At the r2SCAN+rVV10 level, the etch step (*O)SiF3 + HF(g) + NH3(g) → *OH + NH3(g) + SiF4(g) (HF breaking the last Si-O back bond, with NH3 as the proton's relay; once the site has reacted with 1 HF) on amorphous SiO2 with 4.1 OH per nm² (at a site where one Si atom starts bonded to F at 1.56, F at 1.57, F at 1.57, O at 1.59 Å, 1.45 nm² cell) (remark: not checked against measurements; a better way to the gas may need less; one patch of a glass that a learned potential made; one site of one small amorphous model; the product is barely a minimum; the surface is metastable, as it has a lower form) shows a total desorption energy of both volatile products of 1.19 eV.
According to HSE06-D3(BJ)//r2SCAN+rVV10 with a ωB97M-V cluster correction, the etch step (*Ge)GeF3 + HF(g) + HF(g) → *GeH + GeF4(g) + HF(g) (HF breaking the last Ge-Ge back bond, with a second HF as the proton's relay; once the site has reacted with 2 HF) on H-terminated Ge(111) (one H per surface Ge atom) (simulation cell of 1.25 nm²) (remark: not checked against measurements; a better way to the gas may need less; may include the relief of strain in an etched pit; other bonds change too; the product probably lies well above its usual form) has an energy cost of releasing both volatile products from the surface into the gas phase of 0.49 eV.